With PBEsol ΔSCF on r²SCAN+rVV10 geometries, we obtain for an F atom (in HF, which has no bond to the surface; bonded to H; donating an H bond to F) of reacted XeF2 (split into Xe (with no bond to the surface), HF (with H from the slab, with no bond to the surface) and F (on Si)) on 4H-SiC(0001), with one H on each top Si atom (coverage 1.02 per nm²) (remark: not checked against measurements; other products may be lower) a F 1s core-level shift (CLS) from the line of F bound to Xe in gas-phase XeF2 of -0.10 eV.

Calculations on an O atom (bonded to 1 In, 1 Ga and 1 Zn; 2.85 Å from the defect) at an O vacancy holding one H (charge +1; as H on metal; the missing O was bonded to 2 In and 2 Zn; nearest metals Zn at 1.7 Å, Zn at 2.0 Å, In at 2.1 Å, In at 3.0 Å and In at 3.5 Å) in amorphous InGaZnO4 (cooled at 270 K/ps) with DFT (r2SCAN) (remark: not checked against measurements; a learned potential made the glass; without the cell's charged background, about 0.2 eV higher per unit of positive charge; with the core hole its sign may differ) yield an initial-state O 1s core-level binding energy shift relative to the O average in the defect-free film of -0.22 eV and a defect-induced initial-state shift in the O 1s binding energy of the same atom of -0.05 eV.

With HISS, we obtain for Cl_O in amorphous In-Ga-Zn-O (In:Ga:Zn = 2:1:1) (at an O site originally bonded to Ga at 1.84 Å, Zn at 1.86 Å, In at 2.14 Å) (remark: a learned potential made the glass; not checked against measurements; one site in one model; includes a lasting rearrangement of the glass) a (1+/1-) CTL below the CBM of -0.43 eV.

Calculations on Ru in place of one Ti atom 1.0 Å below the Si-terminated C54-TiSi2(111) surface (axes a < b < c) with RPBE on rescaled rev-vdW-DF2 geometries (remark: the same calculation in rev-vdW-DF2 missed its lab check on pure metals; the clean surface is partly reconstructed) yield a reaction energy ΔE for host + Ru(s) → Ru-substituted host + Ti(s) of -0.18 eV and a segregation energy relative to the equivalent site 4.7 Å below the surface (negative if this site is favored) of -0.78 eV.

With HSE06 on r²SCAN geometries, we obtain for an O atom (bonded to 4 In; 3.93 Å from the defect) at an O vacancy holding one H (charge -1; as H on metal; the missing O was bonded to 3 In and 1 Zn; nearest metals In at 1.7 Å, In at 2.3 Å, In at 2.5 Å, In at 2.5 Å and Zn at 3.5 Å) in amorphous In-Zn oxide (In:Zn = 1:1) (remark: such values missed their lab check; a learned potential made the glass; it may ionize in a larger cell; metals trap two of the electrons, and in HSE06 such forms are almost never as stable as charge +1) an electric quadrupole coupling constant C_Q of the O-17 nucleus of -1.50 MHz.

With B2GP-PLYP-D3(BJ)//ωB97X-D3(BJ), we obtain for the gas-phase DEA reaction CH2CN + e⁻ → CHCN + H⁻ (parent molecule: cyanomethyl radical) (remark: not checked against measurements; spin-contaminated) a thermochemical threshold at 0 K of 3.94 eV.

With HISS, we obtain for the self-trapped-hole peroxide state (q = +2) in a-In-Ga-Zn-O with In:Ga:Zn = 5:1:3 (on atoms within a few Å of an O site at the top of the valence band, originally bonded to Zn at 1.90 Å, Zn at 1.94 Å, Zn at 1.95 Å, In at 2.64 Å, Fermi level at the conduction band minimum, against the perfect film) (remark: a learned potential made the glass; not checked against measurements, and a related check on crystals missed; one site in one model) a formation energy in charge state +2 of 3.09 eV.

With DFT (r2SCAN), we obtain for a freestanding nanowire (growth direction [100], diameter 0.82 nm) of ruthenium aluminide (Pm-3m) (12 atoms per repeat, as Al6Ru6) (remark: not checked against measurements; magnetic here, unlike the bulk, perhaps spuriously) a per-atom excess energy E_exc vs. bulk (0 K) of 1.106 eV atom⁻¹ and an effective surface energy γ_eff at 0 K (excess energy per nominal area) of 2.75 J/m2.